DFT results

rhombohedral COS (R3m), (10$\bar{1}$0) in-plane biaxial strain of -1%
functional: HSE06+D3
theoretical energy gap: 6.1 eV

monoclinic C$_{14}$H$_{24}$Ge$_{2}$ (C2/m)
functional: sX-LDA
theoretical energy gap: 5.2 eV

monoclinic In$_{2}$TaNbO$_{8}$ (P2), (010) in-plane biaxial strain of +2.4%
functional: HSE06@PBE
theoretical minimum direct band gap: 5.168 eV

Pb7SnSe8 (Fm-3m)
functional: HSE
theoretical minimum direct band gap: 0.355 eV

cubic ordered Sc$_{0.25}$In$_{0.75}$N (P$\bar{4}$3m)
functional: r²SCAN
shear modulus (VRH average): 50.91 GPa
Hill-averaged Young's modulus: 136.4 GPa
C11: 178.2 GPa
C12: 123.2 GPa
C44: 76.83 GPa

rhombohedral Pd$_{2}$S$_{3}$ (R$\bar{3}$m)
functional: r2SCAN+rVV10
formation energy from the elements: -0.3 eV per atom

tetragonal Cr$_{8}$Pt (I4/mmm), using the V$_{8}$Pt cell parameters
functional: GGA-PBEsol
bulk modulus K: 154 GPa

tetragonal Zr$_{3}$Fe$_{2}$Ni (I4/mmm)
functional: PBEsol+DMFT
long-time d-shell moment in the paramagnet (maximum over sites): 0.337 Bohr magnetons
largest equal-time local magnetic moment of any d shell: 1.732 Bohr magnetons
quasiparticle mass enhancement 1/Z: 1.335

tetragonal TiCo$_{4}$Al$_{3}$ (P4/mmm)
functional: PET-OMat-S (machine-learned potential)
average volume per atom: 12 A^3/atom

orthorhombic Ag$_{3}$BrI$_{2}$ (Imm2)
functional: WC
theoretical energy gap: 1.0 eV

skippenite (Bi$_{2}$Se$_{2}$Te) (R$\bar{3}$m)
functional: rev-vdW-DF2
conduction-band effective mass: 0.12 m_e

monoclinic Sr$_{2}$SiH$_{8}$ (C2/m)
functional: GW (G0W0@r2SCAN)
theoretical energy gap: 4.8 eV